Simulation summary

the surface reaction CH3NCC(CH2)O(a) → CH3NC(a) + CH2CO(a) over Ni-terminated Ni2Si(100) (δ phase, axes b < a < c) was studied in RPBE//rev-vdW-DF2, where its activation barrier from the adsorbed reactant equals 0.51 eV. Within r²SCAN+rVV10, a Ga atom (bonded to 3 C, and to O of the surface) of intact adsorbed GaMe3 on bare monoclinic HfO2(-111) (coverage 0.76 per nm²) is found to have a shortest bond length Ga-C of 1.96 Å, a longest bond length Ga-C of 2.08 Å, a bond length Ga-O (to the surface) of 1.94 Å and a height above the adsorbate-free surface's top heavy atom of 1.8 Å.